The (10-12) surface of Ba5Cr5O14 (space group P-3m1) was studied in r²SCAN, where its vacuum work function equals 3.13 eV.
Within r²SCAN, intermetallic LaAu₂Zn₃(202̄1) (space group P6/mmm) is found to have a vacuum work function of 3.61 eV.
The (11-20) surface of Co3Al4 (space group R-3m) was studied in r²SCAN, where its vacuum work function equals 4.68 eV.
intermetallic ScHf₃Zr₂(303̄2) (space group P6̄2m) was studied in r²SCAN, where its vacuum work function equals 3.51 eV.
A (101̄) slab of zirconium platinum silicide (Zr₂PtSi₂) (space group C2/m) was studied in r²SCAN, where its vacuum work function equals 3.86 eV.
Ge₅Te₆(110) (space group C2/m) was studied in r2SCAN+D4, where its vacuum work function equals 4.83 eV.
The (110) surface of BaAuZn2Ge (space group I4mm) was studied in r²SCAN, where its vacuum work function equals 3.24 eV.
intermetallic Fe₃Zn₁₀(100) (space group Fmm2) was studied in r²SCAN, where its vacuum work function equals 4.51 eV.